{"formula": "CHCHCHCC* → CHCHCH* + C2* on Si-terminated CoSi2(111) with 16.1 preadsorbed Si atoms/nm²", "case": "1.12 nm² cell", "xc": "harmonic transition-state theory on rev-vdW-DF2", "remark": "this method missed its lab check on clean surfaces' barriers; the surface itself rearranges", "log10 of the forward rate constant in s⁻¹ (200 °C)": -3.1, "log10 of the forward rate constant in s⁻¹ (300 °C)": -0.2, "log10 of the forward rate constant in s⁻¹ (400 °C)": 1.8}
{"formula": "amorphous Ga2O3", "case": "one He atom", "xc": "transition-state theory on PBE0-D3(BJ) on r2SCAN+rVV10 geometries", "remark": "not checked against measurements; a learned potential made the glass; uncertain by an order of magnitude or more; a real film may be far more permeable", "log10 of the permeability in mol/(m s Pa) (dilute gas, 25 °C, median over 5 cells)": -39.0, "log10 of the permeability in mol/(m s Pa) (dilute gas, 200 °C, median over 5 cells)": -29.5, "log10 of the permeability in mol/(m s Pa) (dilute gas, 400 °C, median over 5 cells)": -24.7}